Computed values

With RPBE ΔSCF on r2SCAN+rVV10 geometries, we obtain for a surface Ru atom (bonded to H, O and 9 Ru; 1.1 Å below the adsorbate-free surface's top heavy atom; one of 2 alike) beside reacted AlH3(NMe3) (split into C3H11AlN (on O and Ru) and H (on Ru)) on Ru(0001)-p(2×2)-O (θ = 1/4, hcp sites) (adsorbate coverage of 0.99 per nm²) (remark: its lab check passed, but had no case like this; other products may be lower) an E_B(Ru 3d5/2) (E_F = 0, calibrated to one experimental line) of 279.97 eV and a Ru 3d5/2 binding energy shift relative to the substrate peak of -0.03 eV.